Formula	Symmetry	System	Theory	Separation of the silicon–tin neighbours most extended by the load when sheared to 0% strain [Å]	Separation of the silicon–tin neighbours most extended by the load when sheared to 1.4% strain [Å]	Separation of the silicon–tin neighbours most extended by the load when sheared to 3.5% strain [Å]	Separation of the silicon–tin neighbours most extended by the load when sheared to 7% strain [Å]	Separation of the silicon–tin neighbours most extended by the load when sheared to 10.5% strain [Å]	Separation of the silicon–tin neighbours most extended by the load when sheared to 14% strain [Å]
silicon (Si)	Fd-3m	ordered alloy formed by replacing 1 out of every 16 Si atoms with Sn, charge-neutral Si15Sn cell with F-43m symmetry, sheared on the (111) plane in the [11-2] direction, remaining stresses relaxed to zero	DFT-r2SCAN	2.505	2.508	2.512	2.517	2.525	2.530